Calculated properties

monoclinic HfO2 (P21/c), W on Hf's site next to a vacancy of O, on the O site with 4 Hf neighbours at a mean 2.20 Å, net spin 2 μB at charge 0 and 3 μB at charge -1, in a metastable form at charge -1 by DD-r2SCAN (remark: the host also self-traps holes; such values missed their lab check) => vertical emission energy if radiative (hole capture at charge -1) 4.85 eV, vertical photoionization energy (hole release from charge 0) 6.51 eV
polar orthorhombic (Pca21) Hf0.5Zr0.5O2 with Er on 6.25% of the cation sites and compensating vacancies on 1.56% of the O sites, (001) film at +2% biaxial strain, one quasi-random Hf15Zr15Er2O63 cell, lowest unconstrained path found for polarization reversal in 32 formula units by r2SCAN+rVV10 (remark: 4f levels left out) => volume per cation site (at the transition state) 34.92 Å³, calculated band gap (at the transition state) 3.9 eV